Computed values

Task: estimate the r2SCAN result for KCaHF2 in P4/mmm.
Answer: distance between the nearest calcium and fluorine atoms 2.21 Å, distance between the nearest calcium and hydrogen atoms 2.21 Å and distance between the nearest potassium and fluorine atoms 3.12 Å

Q: What does r2SCAN give for La₃NiCu in No. 12?
A: The minimum Cu–Cu interatomic distance is 2.52 Å, the minimum Ni–Ni interatomic distance is 2.58 Å and the distance between the nearest lanthanum and nickel atoms is 2.78 Å.

Task: estimate the r²SCAN+rVV10 result for K3Na5Cl8 in R-3m.
Answer: distance between the nearest sodium and chlorine atoms 2.80 Å and distance between the nearest potassium and chlorine atoms 3.03 Å

Q: What does r2SCAN give for CrNi₁₅Zn₄ in No. 123?
A: The distance between the nearest chromium and nickel atoms is 2.48 Å, the minimum Ni–Ni interatomic distance is 2.48 Å and the distance between the nearest nickel and zinc atoms is 2.49 Å.

Q: What does r2SCAN give for U₂Co₂In in No. 127?
A: The distance between the nearest uranium and cobalt atoms is 2.69 Å and the distance between the nearest cobalt and indium atoms is 2.88 Å.

Q: What does r2SCAN give for BaCa₃Pd in No. 8?
A: The distance between the nearest calcium and palladium atoms is 2.85 Å, the distance between the nearest barium and palladium atoms is 3.10 Å and the distance between the nearest barium and calcium atoms is 4.06 Å.

Task: estimate the r2SCAN result for iron ditelluride in No. 12.
Answer: distance between the nearest iron and tellurium atoms 2.62 Å

Q: What does r2SCAN give for Sc₂Ni₄Al₃ in No. 64?
A: The distance between the nearest nickel and aluminum atoms is 2.37 Å and the distance between the nearest scandium and nickel atoms is 2.65 Å.

Task: estimate the r2SCAN result for Ba₂Pd₃Ga₅ in No. 72.
Answer: distance between the nearest palladium and gallium atoms 2.57 Å and distance between the nearest barium and palladium atoms 3.34 Å

Q: What does r2SCAN give for Sc₄Ru₃Al in No. 166?
A: The distance between the nearest scandium and ruthenium atoms is 2.69 Å and the distance between the nearest scandium and aluminum atoms is 2.84 Å.

Task: estimate the r2SCAN result for NiPdAs in No. 62.
Answer: distance between the nearest nickel and arsenic atoms 2.32 Å and distance between the nearest palladium and arsenic atoms 2.52 Å

Task: estimate the r2SCAN result for Fr₄Mg₃H₁₀ in No. 64.
Answer: distance between the nearest magnesium and hydrogen atoms 1.89 Å and distance between the nearest francium and hydrogen atoms 3.08 Å

Q: What does r2SCAN give for FeNi2Cu in Pmmm?
A: The distance between the nearest iron and nickel atoms is 2.48 Å and the distance between the nearest nickel and copper atoms is 2.48 Å.

Q: What does r2SCAN give for Ca2CoAgN in P4/mmm?
A: The distance between the nearest cobalt and nitrogen atoms is 1.78 Å, the distance between the nearest calcium and nitrogen atoms is 2.53 Å and the distance between the nearest calcium and silver atoms is 3.09 Å.

Task: estimate the r2SCAN result for Ca₂YMgO in No. 123.
Answer: distance between the nearest yttrium and oxygen atoms 2.31 Å, distance between the nearest calcium and oxygen atoms 2.55 Å and distance between the nearest calcium and magnesium atoms 3.45 Å

Q: What does r2SCAN give for CaRh₂In₉ in No. 191?
A: The distance between the nearest rhodium and indium atoms is 2.57 Å and the distance between the nearest calcium and indium atoms is 3.76 Å.

Q: What does r2SCAN give for La2CoZnIn in P4/mmm?
A: The distance between the nearest cobalt and zinc atoms is 2.38 Å, the distance between the nearest lanthanum and cobalt atoms is 2.59 Å and the distance between the nearest lanthanum and indium atoms is 3.52 Å.

Q: What does r2SCAN give for Mg14FeSn in Amm2?
A: The distance between the nearest magnesium and iron atoms is 2.98 Å, the distance between the nearest magnesium and tin atoms is 3.04 Å and the minimum Mg–Mg interatomic distance is 3.06 Å.

Q: What does r2SCAN give for SrCuS₂ in No. 129?
A: The distance between the nearest copper and sulfur atoms is 2.32 Å and the distance between the nearest strontium and sulfur atoms is 2.96 Å.

Task: estimate the r²SCAN+rVV10 result for CsRbCdCl₄ in No. 107.
Answer: distance between the nearest cadmium and chlorine atoms 2.60 Å, distance between the nearest rubidium and chlorine atoms 3.32 Å and distance between the nearest cesium and chlorine atoms 3.33 Å

Task: estimate the r2SCAN result for Ti2NbGa in P4/mmm.
Answer: distance between the nearest titanium and gallium atoms 2.79 Å and distance between the nearest titanium and niobium atoms 2.79 Å

Task: estimate the r2SCAN result for Sr₂IrCuAl₄ in No. 38.
Answer: distance between the nearest copper and aluminum atoms 2.51 Å, distance between the nearest iridium and aluminum atoms 2.53 Å, distance between the nearest strontium and iridium atoms 3.09 Å and distance between the nearest strontium and copper atoms 3.12 Å

Task: estimate the r2SCAN result for CaLaCu4Si2 in P-6m2.
Answer: distance between the nearest copper and silicon atoms 2.37 Å, distance between the nearest calcium and copper atoms 2.88 Å and distance between the nearest lanthanum and copper atoms 3.07 Å

Q: What does r2SCAN give for Ca₂MnNi₃As₄ in No. 115?
A: The distance between the nearest nickel and arsenic atoms is 2.37 Å, the distance between the nearest manganese and arsenic atoms is 2.50 Å and the distance between the nearest calcium and arsenic atoms is 3.14 Å.

Task: estimate the r2SCAN result for Ra2AcOsO6 in Fm-3m.
Answer: distance between the nearest osmium and oxygen atoms 1.97 Å, distance between the nearest actinium and oxygen atoms 2.43 Å and distance between the nearest radium and oxygen atoms 3.12 Å

Q: What does r2SCAN give for Sr2Mg6In3 in P-62m?
A: The distance between the nearest magnesium and indium atoms is 2.88 Å and the distance between the nearest strontium and indium atoms is 3.61 Å.

Task: estimate the r2SCAN result for Ba₂Au₄InSn₃ in No. 115.
Answer: distance between the nearest gold and tin atoms 2.75 Å, distance between the nearest gold and indium atoms 2.83 Å and distance between the nearest barium and gold atoms 3.64 Å

Task: estimate the r²SCAN+rVV10 result for C₄H₅EuN₂O₇S in No. 14.
Answer: distance between the nearest europium and oxygen atoms 2.35 Å

Task: estimate the r2SCAN result for FeCuZn in I4mm.
Answer: distance between the nearest iron and copper atoms 2.57 Å and distance between the nearest copper and zinc atoms 2.58 Å

Task: estimate the r2SCAN result for MnRh6In5 in Cmmm.
Answer: distance between the nearest rhodium and indium atoms 2.71 Å and distance between the nearest manganese and rhodium atoms 2.74 Å

Q: What does r2SCAN give for Li₄Y₃AsS₈ in No. 166?
A: The distance between the nearest arsenic and sulfur atoms is 2.62 Å, the distance between the nearest lithium and sulfur atoms is 2.69 Å and the distance between the nearest yttrium and sulfur atoms is 2.71 Å.

Task: estimate the r2SCAN result for VRh₆Ga₅ in No. 65.
Answer: distance between the nearest rhodium and gallium atoms 2.57 Å and distance between the nearest vanadium and rhodium atoms 2.63 Å